Simulation summary

compound  system  method  remark  result
gas-phase reaction TiCp2Et2 → TiCp2HEt + C2H4  -  r²SCAN-D4//PBE0-D3(BJ)  not checked against measurements  ΔrH(298 K) 100.3 kJ/mol
dried amorphous SiO2 substrate with exposed, strained silicon sites and 1.4 × 10¹⁴ free OH groups per cm²  C atom (bonded to 3 H and C) of intact adsorbed SiMe3(OEt), at a coverage of 0.69/nm²  r²SCAN on r²SCAN+rVV10 geometries  one small patch, and a learned potential made the glass; the surface is metastable, as it has a lower form  ground-state q_Bader(C) 0.04 e; q_Bader(C) with the core hole (hole charge included) -1.11 e; gain in QTAIM electron population of the adsorbate due to the core hole (exaggerates the charge transfer) 0.07
Si substituting for Sc at the Σ11 (113)[1-10] symmetric tilt grain boundary in L12 Al3Sc  solute coverage 0.9 atoms/nm²  DFT (PBEsol)  not checked against measurements  segregation energy from the same sort of site in bulk Al3Sc (negative if bound) at the most stable site -1.17 eV
gas-phase ion-pair formation e⁻ + B(tBu)Cl2 → BCl2⁻ + tBu⁺ + e⁻  -  r²SCAN-D4//ωB97X-D3(BJ)  not checked against measurements  thermochemical threshold at 0 K 9.35 eV
NH3 adsorbate on the Al/Co-terminated CoAl(110) facet  -  r²SCAN+rVV10//rev-vdW-DF2  the same calculation in rev-vdW-DF2 missed its lab check on binding energies; the slab's lower magnetic state isn't used  adsorption free energy in the harmonic approximation at 200 °C and 10 Pa 0.03 eV; adsorption free energy in the harmonic approximation at 300 °C and 10 Pa 0.25 eV; adsorption free energy in the harmonic approximation at 400 °C and 10 Pa 0.47 eV
an isolated pair of neutral Fe and Hg atoms  lowest electronic state found, head-on collision, by centre-of-mass energy  scalar-relativistic ωB97M-V  not checked against measurements  r_min at 1000 eV 0.655 angstrom; r_min at 3000 eV 0.4768 angstrom
the gas-phase reaction HfCl4 + Si(OH)(OSiH3)3 → Hf(OSi(OSiH3)3)Cl3 + HCl  second reactant: a molecular model of a lone silanol; surface modeled: silica  ωB97M-V//ωB97X-D3(BJ)  not checked against measurements; the saddle lies below the separated products; another of the model's groups binds in the highest saddle, which may lie too low  enthalpy of activation at 298 K (singlet pathway, from separated reactants) -29.1 kJ/mol
dimerized Si(100) (2×1) fully covered by OH/H pairs, one per dimer, with the OH groups in line along one side of the row  B atom (bonded to 3 H, and to O of the surface) of intact adsorbed BH3, at a coverage of 0.85/nm²  HSE06 ΔSCF on r²SCAN+rVV10 geometries  not checked against measurements  E_B(B 1s) − E_B(B 1s of B bonded to 3 H in gas-phase BH3) -4.36 eV
copper replacing one host atom in the outermost plane of the rhodium (110) surface  -  BEEF-vdW on rescaled rev-vdW-DF2 geometries  the same calculation in rev-vdW-DF2 missed its lab check on pure metals  substitution energy of Cu for Rh relative to bulk Cu and bulk Rh -0.29 eV; seg. energy (ref. like site at depth 5.2 Å, negative favors this site) -0.53 eV
polar orthorhombic (Pca21) Hf0.5Zr0.5O2 with Ge on 6.25% of the cation sites  +1% biaxial strain relative to the polar phase's (001) plane, lowest-energy orientation for this phase, one Hf15Zr15Ge2O64 SQS cell  DFT (PBEsol)  not checked against measurements  shortest lattice parameter of the pseudocubic cell 4.991 angstrom; intermediate pseudo-cubic cell parameter 5.064 angstrom; longest cell edge in the pseudocubic setting 5.320 angstrom
CoI2 adsorbate on the Co/Si-terminated CoSi(100) facet  -  detailed balance with unit sticking on r²SCAN+rVV10//rev-vdW-DF2  the same calculation in rev-vdW-DF2 missed its lab check on binding energies; the slab's lower magnetic state isn't used  log10 of the rate constant for desorption in s⁻¹ at 200 °C -23.8; log10 of the rate constant for desorption in s⁻¹ at 300 °C -16.5; log10 of the rate constant for desorption in s⁻¹ at 400 °C -11.4
MgCp2 adsorbed on bare Co(0001)  adsorbed without dissociation, 1.19/nm²  r²SCAN+rVV10  partly dissociated, with a bond stretched by over 18%; at best metastable, as a reacted form is lower in r2SCAN+rVV10  shortest bond length between an Mg atom of the adsorbate and an Co atom of the surface 2.60 angstrom; shortest bond length between an C atom of the adsorbate and an Co atom of the surface 2.27 angstrom; shortest bond length between an H atom of the adsorbate and an Co atom of the surface 1.83 angstrom; largest change in Mg-C bond length on adsorption 1.211 angstrom; largest change in C-H bond length on adsorption 0.042 angstrom; largest change in C–C bond distance upon adsorption 0.031 angstrom
β-gallium(III) oxide  bismuth atom occupying a gallium lattice site (BiGa), 4i site, CN = 6 (O), d_avg = 2.00 Å, each μ equal to that of the pure element  HSE06 hybrid DFT  not checked against measurements  formation energy for E_F in the middle of the band gap 3.95 eV; thermodynamically stable charge state at E_F = E_VBM + E_g/2 0.00 e; E_f(q = +2, E_F = E_VBM) -0.16 eV; E_f(q = +1, E_F = E_VBM) 1.85 eV; E_f(q = 0, E_F = E_VBM) 3.95 eV
a-In–Ga–Zn–O with cation ratio In:Ga:Zn = 2:1:3  O atom (neighbours Zn at 2.01 Å (which has 4 O), In at 2.19 Å (6 O), In at 2.21 Å (6 O), In at 2.23 Å (6 O)), defect-free, melt-quenched sample 1  r2SCAN meta-GGA  not checked against measurements; a learned potential made the glass  ΔE_B(O 1s, initial state) with respect to the pristine-film O average 0.00 eV
vanadium on W's site in free-standing monolayer WSe2 (2H) under 2% biaxial compression  -  dielectric-dependent range-separated hybrid r²SCAN  depends on the cell's size; a charge is only barely stable; such values missed their lab check  (+/0) defect level above the top of the valence band 0.06 eV; (+/0) defect level below the bottom of the conduction band 2.61 eV; charge-state transition energy E(+1/0) on the absolute vacuum scale -5.64 eV
the aqueous cleavage of the Si-Si bond of SiH2(OH)-SiH2OH (a cluster model of silicon) by HF2⁻  3 further explicit waters, etchant at 1 mol/L, associative path  PBE0-D3(BJ)/SMD//B3LYP-D4  this method missed its lab check  G(reactant complex) − G(separated reactants) at 25 °C 8.0 kJ/mol; Gibbs activation energy ΔG‡ of TS1 measured from the separate reactants (2 H transfers with formation of the Si-F bond, 25 °C) 44.0 kJ/mol; Gibbs free energy of the first intermediate (adduct) relative to the separated reactants at 25 °C 28.3 kJ/mol; Gibbs free energy of TS2 (Si–Si bond cleavage) relative to the separated reactants at 25 °C 68.6 kJ/mol; Gibbs energy of the 2nd intermediate with respect to the infinitely separated reactants at 25 °C (bond ruptured, new group attached to the centre) 56.1 kJ/mol; ΔG of the product complex vs. separated reactants (25 °C) -104.1 kJ/mol
amorphous In-Ga-Zn oxide (In:Ga:Zn = 4:2:3)  O atom (bonded to 2 In, 1 Ga and 1 Zn at 1.92 to 2.38 Å), defect-free, quenched sample 6  r²SCAN with semicore states  such values missed their lab check; a learned potential made the glass  ¹⁷O quadrupole coupling C_Q (eQV_zz/h) 4.28 MHz
clean a-InGaZnO4 slab  surface In atom (bonded to 4 O, and to Cl of the adsorbate; 1.2 Å below the adsorbate-free surface's top heavy atom) beside intact adsorbed ZrCl4, at a coverage of 0.86/nm²  r²SCAN on r²SCAN+rVV10 geometries  one small patch, and a learned potential made the glass  ground-state q_Bader(In) 1.84 e; q_Bader(In) with the core hole (hole charge included) 2.27 e
a-In–Ga–Zn–O with cation ratio In:Ga:Zn = 1:1:2  Zn atom (neighbours O at 1.87, 1.90 and 1.96 Å; nearest metal In at 2.80 Å; 2.21 Å from the defect) at an O vacancy holding one H (charge 0; as H on metal; the missing O was bonded to 2 Ga and 1 Zn; nearest metals In at 1.9 Å, Zn at 2.2 Å, Ga at 2.7 Å, In at 3.0 Å and Ga at 3.1 Å)  LAK on r²SCAN geometries  a learned potential made the glass; it may ionize in a larger cell; this form is never the stable one in HSE06  atomic s spin population ρ_s in the PAW sphere 0.011 electrons; p-electron spin moment of the atom within its PAW sphere 0.017 electrons; d component of the site-projected spin magnetisation (PAW sphere) 0.013 electrons
surface reaction CHCC(C)CC_ads → CCCC_ads + CHC_ads over Ru(10-11)  -  RPBE//rev-vdW-DF2  not checked against measurements  reaction energy E_rxn, non-interacting separate adsorbates -0.31 eV
GaN (11-20) surface, otherwise clean  reaction NH3(g) + CH3* → NH2* + CH4(g) (exchange with a surface group; the molecule's H atom bonds to the surface group's C atom, and the rest of the molecule stays on the surface) at a surface Ga atom, H adsorbed on a neighbouring N atom, 1.14 nm² slab cell  rev-vdW-DF2//r²SCAN+rVV10  not checked against measurements; the products lie above the transition state; the saddle covers only part of the step  activation energy from the adsorbed state 1.72 eV; apparent barrier referenced to separated reactants 0.10 eV; E_a,overall incl. desorption (largest energy increase from any state to a later one) 1.81 eV
interstitial O near the interface of amorphous SiO2 on amorphous InGaZnO4  2.9 Å into the amorphous InGaZnO4 from interface 2, bonded to 2 O + 1 Zn at charge +2, bonded to 1 In + 1 Si + 2 Zn at charge -2  HSE06 hybrid DFT  one site in one model; the glass itself may hold the carrier; includes a wider rearrangement of the stack; not converged with the cell's size; an unsure charge correction; its depth differs with its charge; this method missed its lab check  ε(0/-2) − E_VBM, a-InGaZnO4 1.87 eV; E_C − E_t (0/-2, a-InGaZnO4) 0.75 eV; ε(0/-2) − E_VBM, a-SiO2 3.04 eV; E_C − E_t (0/-2, a-SiO2) 4.43 eV
reaction 2 MoOCl3(g) + 4 HI(g) → Mo(s) + MoO2Cl2(g) + 2 I2(g) + 4 HCl(g)  -  ωB97M-V with measured sublimation enthalpies  this method missed its lab check  reaction enthalpy at 298 K -0.23 eV
the gas-phase ligand exchange TiCl4 + Si2H6 → TiHCl3 + SiH3SiH2Cl  -  PBE0-D3(BJ)//ωB97X-D3(BJ)  not checked against measurements  enthalpy of activation at 298 K (singlet pathway, from separated reactants) 107.1 kJ/mol
w-Al0.75Sc0.25N:In with In at 8.33% of cation sites  zero pressure, one Al32Sc12In4N48 SQS, single-domain state  HSE06 hybrid DFT  the same calculation in r2SCAN+rVV10 missed its lab check  piezoelectric tensor component d33 13.5 pm/V; piezoelectric tensor component d31 -5.2 pm/V; piezoelectric tensor component d15 -3.0 pm/V; d33,f (clamped film, along c) 8.28 pm/V
rhombohedral aluminium fluoride  chlorine atom occupying a fluorine lattice site (ClF)  DD-RSH-CAM  -  E_ZPL (electron capture, initial charge +1) 10.18 eV; reorganization energy for electron capture by the q = +1 defect 1.80 eV; avg. phonon energy (e⁻ capture at q = +1) 65 meV; lower-bound Huang-Rhys factor for capture of an electron by the defect with charge +1 27.8; classical barrier height E_b for radiationless electron capture at defect charge +1 9.77 eV; free-to-bound emission peak (radiative electron capture, initial q = +1) 8.38 eV
gas-phase dissociative electron attachment e⁻ + MoCl5(NHMe2) → MoCl5⁻ + HNMe2  -  r²SCAN-D4//ωB97X-D3(BJ)  not checked against measurements  thermochemical threshold at 0 K -2.76 eV
reaction CN* → C* + N* on Si-terminated hexagonal MoSi2(10-11)  -  optB88-vdW//rev-vdW-DF2  the same calculation in rev-vdW-DF2 missed its lab check; the surface itself rearranges; a much lower path may exist  reaction barrier measured from the adsorbed reactant 2.04 eV
Zn-Ta co-doped wurtzite AlN with 33.3% Zn and 16.7% Ta on the cation sites  σ = 0, single SQS configuration, Al24Zn16Ta8N48  HSE06 on r²SCAN+rVV10 geometries  this method missed its lab check  theoretical bandgap energy (counting any defect levels) 2.24 eV
bare (110) face of tungsten  reaction MoCl5 → MoCl4* + Cl* at a full inhibitor layer of 1,2-ethanedithiol (bound by ethanedithiol → C2H4* + 2 S* + H2; 2.0 per nm²), cell footprint 1.48 nm²  r²SCAN+rVV10  not checked against measurements; from a constrained structure, not a true saddle; the inhibitors move aside, over an unknown barrier  transition-state energy referenced to the reactants at infinite separation -2.01 eV; shift of the transition-state energy by the inhibitor, inhibited less uninhibited surface, each at its best site 4.75 eV
gas-phase dissociation FeCpEt(CO) → FeEt(CO) + Cp  -  r²SCAN-D4//ωB97X-D3(BJ)  not checked against measurements; a ground state's spin is unsure  energy required to break the bond at T = 0 K 3.56 eV
2,4-dimethyl-1,3-pentadiene adsorbed on bare Cu(111)  adsorbed without dissociation, 1.14/nm²  rev-vdW-DF2  -  shortest bond length between an C atom of the adsorbate and an Cu atom of the surface 2.34 angstrom